First-principles data

Calculations on MnInAlF6 in #149 with r²SCAN+U and HSE06 yield a static dielectric constant of 12.8.

Calculations on A15 V3Ga in #223 with r²SCAN yield a mean on site force constant (V) of 130 N/m and a mean on site force constant (Ga) of 160 N/m.

With r²SCAN+rVV10, we obtain for CsBa2SnS4Cl in #140 (remark: without LO-TO splitting) a highest zone-center phonon of 384 cm-1.

Calculations on Zn2TeSe in #160 with r²SCAN and r²SCAN+rVV10 yield a highest polar longitudinal frequency of 238 cm-1.